Compound & Space group & Case & Method & Remark & Result \\
\hline
Cd3ZnSe4 & P-43m & - & r2SCAN + SOC & - & undoped carriers of each sign (600 K) 3.8e+14 per cm³; undoped carriers of each sign (900 K) 2.7e+16 per cm³ \\
Cs$_{3}$Lu$_{2}$Cl$_{9}$ (cesium lutetium chloride) & R$\bar{3}$c, no. 167 & 300 K & r2SCAN+rVV10 & - & lattice thermal conductivity (a) 0.46 W/(m K); lattice thermal conductivity (b) 0.46 W/(m K); lattice thermal conductivity (c) 0.45 W/(m K) \\
ordered Ge$_{0.1875}$Si$_{0.8125}$ & P1, no. 1 & positive charge carriers (holes) & r2SCAN + SOC & The undoped crystal's own electrons and holes change the coefficient by 10 μV/K or more up to 10¹⁹ per cm³ at 900 K, and the second set's often at heavier doping and lower temperature too. Those values hang on the gap, and on giving electrons and holes the same relaxation time. r2SCAN usually makes a gap too narrow. HSE06 gives these bands a gap of 1.06 eV & Seebeck coefficient at 900 K (doping 1e+18 per cm³) 173 μV/K; Seebeck coefficient at 900 K (doping 1e+19 per cm³) 421 μV/K; Seebeck coefficient at 900 K (doping 1e+20 per cm³) 250 μV/K; Seebeck coefficient at 900 K (doping 1e+21 per cm³) 85 μV/K \\
O3-KCrS$_{2}$ & - & - & hybrid DFT (HSE06) & - & electronic permittivity 5.87; refractive index 2.42; birefringence 0.518; reflectance below the gap 0.173; electronic polarisability 12.1 Å³ per formula unit \\
GaSi$_{3}$C$_{3}$N & Pm, no. 6 & n-type carriers & r2SCAN + SOC & - & highest power factor over relaxation time (300 K) 6.2 ×10¹⁰ W/(m K² s); highest power factor over relaxation time (600 K) 24 ×10¹⁰ W/(m K² s); highest power factor over relaxation time (900 K) 51 ×10¹⁰ W/(m K² s) \\
ZnV$_{3}$O$_{7}$ (zinc vanadium oxide) & P$\bar{1}$, no. 2 & 300 K & r2SCAN+U & - & median free path (heat carriers) 15 nm; median speed (heat carriers) 2.9 km/s; median lifetime (heat carriers) 3.7 ps \\
Ca$_{2}$YMoO$_{6}$ (calcium yttrium molybdenum oxide) & P2$_{1}$/c, no. 14 & - & r2SCAN+U & without LO-TO splitting & highest zone-center phonon frequency 766 cm-1 \\
MAB phase Mn$_{2}$AlB$_{2}$ & - & - & DFT (r2SCAN) & - & rms displacement at 298 K (Mn, a) 0.057 Å; rms displacement at 298 K (Mn, b) 0.060 Å; rms displacement at 298 K (Mn, c) 0.055 Å; rms displacement at 298 K (Al, a) 0.069 Å; rms displacement at 298 K (Al, b) 0.057 Å; rms displacement at 298 K (Al, c) 0.072 Å \\
CdSnSbP & I2$_{1}$2$_{1}$2$_{1}$, no. 24 & - & HSE06 + SOC & - & undoped Seebeck coefficient (a, 300 K) -317 μV/K; undoped Seebeck coefficient (a, 600 K) -182 μV/K; undoped Seebeck coefficient (a, 900 K) -127 μV/K; undoped Seebeck coefficient (b, 300 K) -335 μV/K; undoped Seebeck coefficient (b, 600 K) -178 μV/K; undoped Seebeck coefficient (b, 900 K) -120 μV/K \\
LaRhTeO$_{6}$ & P$\bar{3}$1c, no. 163 & 300 K & DFT (r2SCAN) & - & frequency below which heat is carried in 100 nm grains (50%) 84 cm-1; frequency below which heat is carried in 100 nm grains (90%) 284 cm-1 \\
KGeON & Pca2$_{1}$, no. 29 & n-type carriers & HSE06 + SOC & - & highest power factor over relaxation time (300 K) 2.5 ×10¹⁰ W/(m K² s); highest power factor over relaxation time (600 K) 7.0 ×10¹⁰ W/(m K² s); highest power factor over relaxation time (900 K) 13 ×10¹⁰ W/(m K² s) \\
Bi$_{2}$B$_{8}$O$_{15}$ & P$\bar{1}$, no. 2 & positive charge carriers (holes) & r2SCAN + SOC & - & Seebeck coefficient at 300 K (doping 1e+18 per cm³) 555 μV/K; Seebeck coefficient at 300 K (doping 1e+19 per cm³) 357 μV/K; Seebeck coefficient at 300 K (doping 1e+20 per cm³) 163 μV/K; Seebeck coefficient at 300 K (doping 1e+21 per cm³) 37 μV/K \\
CsLiSO4 & P21/c & - & DFT (r2SCAN) & - & strongest infrared line 1117 cm-1; strongest infrared line's intensity 780 km/mol; total infrared intensity 3442 km/mol; highest polar longitudinal frequency 1216 cm-1 \\
BaC2S2O6F6 & C2/c & - & r2SCAN+rVV10 & - & nearest neighbours (C–F) 1.33 Å; nearest neighbours (S–O) 1.44 Å; nearest neighbours (Ba–O) 2.75 Å \\
LaAg(CO$_{3}$)$_{2}$ & C2/c, no. 15 & positive charge carriers (holes) & r2SCAN + SOC & The holes are so heavy that they may hop rather than move in bands, which the calculation assumes & highest power factor over relaxation time (300 K) 8.5 ×10¹⁰ W/(m K² s); highest power factor over relaxation time (600 K) 5.8 ×10¹⁰ W/(m K² s); highest power factor over relaxation time (900 K) 4.2 ×10¹⁰ W/(m K² s) \\
SrTaO2N & Cc & - & DFT (r2SCAN) & signs depend on the cell's orientation & Pockels coefficient (r33) 36.3 pm/V; Pockels coefficient (r11) -29.4 pm/V; Pockels coefficient (r31) -28.7 pm/V; Pockels coefficient (r51) 26.1 pm/V; Pockels coefficient (r13) 21.0 pm/V; Pockels coefficient (r21) -19.2 pm/V \\
BaAu$_{2}$Te$_{2}$ (barium gold telluride) & I4$_{1}$/amd, no. 141 & n-type carriers & r2SCAN + SOC & - & Seebeck coefficient at 600 K (doping 1e+18 per cm³) -524 μV/K; Seebeck coefficient at 600 K (doping 1e+19 per cm³) -327 μV/K; Seebeck coefficient at 600 K (doping 1e+20 per cm³) -146 μV/K \\
BaLaCuO$_{4}$ (barium lanthanum copper oxide) & I4mm, no. 107 & 300 K & DFT (r2SCAN) & - & lattice thermal conductivity (a) 3.5 W/(m K); lattice thermal conductivity (b) 3.5 W/(m K); lattice thermal conductivity (c) 2.8 W/(m K) \\
KBa$_{4}$Sb$_{3}$O & I4/mcm, no. 140 & positive charge carriers (holes) & HSE06 + SOC & - & Seebeck coefficient at 600 K (doping 1e+18 per cm³) 731 μV/K; Seebeck coefficient at 600 K (doping 1e+19 per cm³) 533 μV/K; Seebeck coefficient at 600 K (doping 1e+20 per cm³) 334 μV/K; Seebeck coefficient at 600 K (doping 1e+21 per cm³) 128 μV/K \\
Ti-Nb-Mo compound TiNbMo & P3m1, no. 156 & - & DFT (r2SCAN) & - & highest phonon energy 34 meV \\
SiNF & Pmn2$_{1}$, no. 31 & n-type carriers & HSE06 + SOC & - & Seebeck coefficient at 900 K (doping 1e+18 per cm³) -685 μV/K; Seebeck coefficient at 900 K (doping 1e+19 per cm³) -487 μV/K; Seebeck coefficient at 900 K (doping 1e+20 per cm³) -289 μV/K; Seebeck coefficient at 900 K (doping 1e+21 per cm³) -92 μV/K \\
ZnAlF$_{5}$·2H$_{2}$O & Imma, no. 74 & - & DFT (r2SCAN) & - & static dielectric constant 7 \\
La$_{6}$BO$_{6}$N$_{3}$ & Cmcm, no. 63 & - & r2SCAN + SOC & The undoped crystal's own electrons and holes change the coefficient by 10 μV/K or more up to 10¹⁸ per cm³ at 900 K, and the second set's often at heavier doping and lower temperature too. Those values hang on the gap, and on giving electrons and holes the same relaxation time. r2SCAN usually makes a gap too narrow. HSE06 gives these bands a gap of 2.02 eV & undoped conductivity over relaxation time (900 K) 0.0019 ×10¹⁸ per Ω m s \\
Na-Mg-Sn compound Na$_{2}$MgSn & P6$_{3}$/mmc, no. 194 & 300 K & DFT (r2SCAN) & - & lattice thermal conductivity within one 100 nm grain (a) 2.2 W/(m K); lattice thermal conductivity within one 100 nm grain (b) 2.2 W/(m K); lattice thermal conductivity within one 100 nm grain (c) 1.1 W/(m K) \\
BaSn$_{2}$O$_{3}$ (barium tin oxide) & C2, no. 5 & - & DFT (r2SCAN) & signs depend on the cell's orientation & ions' part of the Pockels coefficient (r22) 2.06 pm/V; ions' part of the Pockels coefficient (r41) 2.72 pm/V; ions' part of the Pockels coefficient (r12) 3.04 pm/V; ions' part of the Pockels coefficient (r61) -2.16 pm/V; ions' part of the Pockels coefficient (r32) 1.70 pm/V; ions' part of the Pockels coefficient (r63) 0.62 pm/V \\
SrMg$_{2}$N$_{2}$ (strontium magnesium nitride) & P$\bar{3}$m1, no. 164 & - & DFT (r2SCAN) & without LO-TO splitting & highest zone-center phonon frequency 509 cm-1 \\
wurtz-stannite Cu$_{2}$MnSiSe$_{4}$ & - & - & r2SCAN and HSE06 & - & largest longitudinal e 0.17 C/m²; largest longitudinal d 2.4 pC/N; largest shear d 3.1 pC/N; size of hydrostatic d 0.3 pC/N; largest longitudinal g 29.7 mV m/N; largest thickness coupling k2 0.3 % \\
Sb$_{2}$S$_{3}$ & P2$_{1}$/c, no. 14 & - & r2SCAN+rVV10 & - & vibrational free energy (50 K) 32 meV/atom; vibrational free energy (100 K) 27 meV/atom; vibrational free energy (200 K) 5 meV/atom; vibrational free energy (298 K) -26 meV/atom; vibrational free energy (600 K) -166 meV/atom; vibrational free energy (1000 K) -411 meV/atom \\
A15 Mo3Si & Pm-3n & - & DFT (r2SCAN) & - & rms displacement along one axis at 298 K (Mo) 0.052 Å; rms displacement along one axis at 298 K (Si) 0.063 Å \\
Au$_{2}$GeS$_{3}$ & Cmc2$_{1}$, no. 36 & - & r2SCAN+rVV10 and r2SCAN & - & mean longitudinal polar phonon 32 meV \\
K$_{3}$CoF$_{6}$ (potassium cobalt fluoride) & C2/m, no. 12 & - & r2SCAN+U and HSE06 & - & electronic permittivity 2.07; ionic permittivity 5.06; refractive index 1.44; birefringence 0.008; reflectance below the gap 0.032; electronic polarisability 10.2 Å³ per formula unit \\
Sr$_{3}$Co$_{2}$TaO$_{9}$ (strontium cobalt tantalum oxide) & C2, no. 5 & - & r2SCAN+U and HSE06 & - & largest shear thickness coupling k2 17.8 %; largest clamped film e31f 4.32 C/m²; largest harvesting figure 33.4 GPa \\